At the r2SCAN+rVV10 level, the surface of monoclinic P21/c ZrO2 cut parallel to the (001) plane (with water at a chemical potential of -1.0 eV from a free molecule's energy at 0 K, lowest termination found) (remark: not checked against measurements) shows a water coverage of 7.4 H2O per nm².